Computed values

PBE predicts that v_Te^{×} (site 1 of 3) in orthorhombic Cd8SSeTe6 in Pmm2 (cell size N_atoms = 32) has a calculated widest gap in the density of states around EF of 0.697 eV and a calculated gap between the highest occupied and lowest unoccupied levels of 0.697 eV.
PBEsol gives anti-Ruddlesden-Popper Sr4Sb2O in I4/mmm (remark: without LO-TO splitting) a highest Γ-point phonon frequency of 298 cm-1.
PBE gives the (100) tetragonal ordered Ga0.8Al0.2P surface in I-4 (8.7 Å thick film) an ionization potential of 4.63 eV.
PBE predicts that Zr_Hf^{×} (site 1 of 2) in tetragonal ordered Hf0.75Zr0.25O2 in I-42m (cell size N_atoms = 24) has a calculated widest gap in the density of states around EF of 4.340 eV and a calculated gap between the highest occupied and lowest unoccupied levels of 4.340 eV.
HSE06@PBE gives the (001) orthorhombic InI surface in Cmcm (4.7 Å thick film) a CBM depth below vacuum of 3.15 eV.
r2SCAN predicts that orthorhombic NiIr3Ge2Si2 in Fmm2 has a D(E) averaged from about 0.4 eV below to about 0.4 eV above EF of 0.440 states/eV per atom.
PBEsol+D3(BJ) gives monoclinic GePbN2O in Cm (remark: doubtful: it relaxed to a cell whose proportions differ from the given one's by over 8%) a mean atomic volume of 15.4 Å³/atom.
revPBE+D3(BJ)+U predicts that LiCuInGaO4 in P3m1 has a directional harmonic mean hole mass ⟨1/mh*⟩⁻¹ of 3.211 mₑ.
rev-vdW-DF2 predicts that Sb substituting for Pt in PtSeTe in P3m1 (1 in 9) (remark: doubtful) has a D(E) averaged from about 0.4 eV below to about 0.4 eV above EF of 0.358 states/eV per atom.
revPBE predicts that a (111)-oriented slab of Ag2O (approximately 8 Å thick) has a CBM depth below vacuum of 4.55 eV.
MACE-MPA-0+D3(BJ) (machine-learned potential) gives a two-dimensional structure of monoclinic Bi3AsSe6 in Cm (2L) a cleavage energy of 0.35 J m-2.
LDA gives W3Mo5N8 in Pm a D(E) averaged from about 0.4 eV below to about 0.4 eV above EF of 0.390 states/eV per atom.
PBE+D3(BJ) gives a neutral Se-on-S antisite (next to 3 Nb) in WNbS2Se2 in P3m1 (24-atom cell) a mean outward displacement of first-shell atoms from the defect site of 0.041 Å and a maximum change in position of a host atom of 0.041 Å.
PBE predicts that tetragonal PVO4 in I-4 (remark: doubtful) has an electron effective mass of 2.57 mₑ.
PBE0@PBE predicts that the (0001) β-Si3N4 surface (4.4 Å thick film) has a calculated band-gap energy of 3.43 eV. In the lab, bulk Si3N4 (amorphous) shows a band gap of 5.0 eV (stoichiometric).
PBEsol predicts that a sheet of Ga3Te2Se has an ionization potential of 5.13 eV.
PBEsol gives YHf2Zr in P-6m2 a D(E) averaged from about 0.4 eV below to about 0.4 eV above EF of 0.969 states/eV per atom.
MACE-MPA-0 (machine-learned potential) predicts that N_i^{×} in cubic Pt2Y in Fd-3m (Y-rich limit, 24-atom supercell) has a defect formation enthalpy ΔHf of 1.02 eV.
PBEsol gives Bi_Ga^{×} (next to 2 As and 2 Bi) in monoclinic Ga3AsBi2 in Cm (cell size N_atoms = 30) a D(E) averaged from about 0.4 eV below to about 0.4 eV above EF of 0.103 states/eV per atom.
r2SCAN gives monoclinic ordered Ge0.2Sn0.8 in C2/m a D(E) averaged from about 0.4 eV below to about 0.4 eV above EF of 0.070 states/eV per atom.
r2SCAN gives vanadium substituting for Mn in orthorhombic CrMnSb2 in Pnnm (on 1 of 8 sublattice sites) an a of 6.042 Å, a cell length b of 7.010 Å, a c lattice constant of 4.060 Å, a mean dopant–neighbour distance over the 8 closest atoms of 2.838 Å and a ΔV_atom/V_atom of 0.001 %.
PBE predicts that β-AlGaO3 in C2/m has a shear modulus (VRH average) of 81.63 GPa, a Young's modulus E in the Hill approximation of 210.9 GPa and a ΔE_mix vs. C2/m Ga2O3 and C2/m Al2O3 of 18.74 meV per atom.
PBE predicts that the (010) surface of HfTiSi4 in Amm2 (5.4 Å film) has a calculated band-gap energy of 0.00 eV.
SevenNet-l3i5 (machine-learned potential) gives the (001) tetragonal WSi2 surface in I4/mmm (7.8 Å thick film) a surface formation energy of 1.88 J m-2.